DFT results

Within DFT (PBEsol), a (001) film of ScNiAl2 (about 13 Å thick, with Ga for the outermost Al) is found to have a workfunction of 4.28 eV.

The (110) surface of Sc4AgZn in P4/mmm (9.2 Å film) was studied in mBEEF (remark: doubtful: it includes the strain energy of another functional's geometry), where its specific surface energy equals 1.10 J/m².

Within r2SCAN meta-GGA, the (010) surface of MgCd4Se2Te3 in Cm (4.5 Å film) is found to have a specific surface energy of 0.27 J/m².

The neutral Ni vacancy (VNi) in MoPt3Ni3 in P63/m (28-atom cell) was studied in HSE06 hybrid DFT, where its DOS near E_F (about ±0.4 eV) equals 0.531 states/eV per atom.

Within DFT (PBEsol), RhZnSn in F-43m is found to have a DOS near E_F (about ±0.2 eV) of 0.501 states/eV per atom, an average v_F of 8.372 10⁵ m/s, a modulus of rigidity (Hill average) of 24.76 GPa, a polycrystalline Young's modulus (Hill) of 69.61 GPa, a second-order elastic constant C11 of 150.6 GPa and a second-order elastic constant C12 of 109.6 GPa.

Within OFR2, BaPd2P4 in I4/mmm is found to have a DOS near E_F (about ±0.4 eV) of 0.296 states/eV per atom.

A (10-10)-cut slab of VMoSi (about 12 Å thick (on the ordered crystal's own axes), with Hf for the outermost V) was studied in HSE12, where its calculated energy gap equals 0.00 eV.

Within HSE06 hybrid DFT, a neutral Al-on-Sr antisite in Sr2Pt4AlSi3 in P-4m2 (30-atom cell) is found to have a DOS near E_F (about ±0.4 eV) of 0.376 states/eV per atom.